rhenium occupying one molybdenum site in a single layer of 2H-MoS2 in vacuum with both in-plane lattice constants reduced by 2% | rev-vdW-DF2 (remark: not checked against measurements) | neutral defect formation energy referenced to hcp Re and bcc Mo 1.94 eV